First-principles data

compound	symmetry	case	theory	remark	result
Mg4N2HF	Imma	-	optB88-vdW	doubtful	hole effective mass (harmonic mean over directions) 0.994 m_e
2H-CuAlO2	-	Rh substituting for Cu, with 25% rhodium	DFT-r2SCAN	doubtful	total magnetic moment per cell 0.313 μ_B; largest atomic spin magnetic moment 0.253 μ_B